DFT results

Formula & Symmetry & Method & Calculated energy band gap [eV] \\
\hline
zinc aluminum tantalum nitride Zn₂AlTaN₄ & I4̄2m, tetragonal & hybrid DFT (HSE06) & 3.86 \\